Simulation summary

| Formula | Case | Functional | Remark | Result |
|---|---|---|---|---|
| an adlayer of atomic F on Si-terminated tetragonal WSi2(112) | 1.24 nm² cell | rev-vdW-DF2 | the surface itself rearranges | φ (coverage 7.2 nm⁻²) 6.20 eV; average QTAIM (Bader) charge per adsorbate at 7.2 nm⁻² -0.85 e; φ (coverage 9.6 nm⁻²) 6.41 eV; average QTAIM (Bader) charge per adsorbate at 9.6 nm⁻² -0.85 e; φ (coverage 12.1 nm⁻²) 6.52 eV; average QTAIM (Bader) charge per adsorbate at 12.1 nm⁻² -0.85 e |
| polar orthorhombic (Pca21) ZrO2 with Tm on 18.8% of the cation sites and compensating vacancies on 4.69% of the O sites | stress-free, one quasi-random Zr26Tm6O61 cell, single domain, axis 1 the long one and 3 along the polarization as counted from fluorite | DFT (PBEsol) | not checked against measurements; the polar phase is strongly distorted | d31 4.1 pm/V; d32 -3.5 pm/V; d15 4.0 pm/V; d24 9.8 pm/V |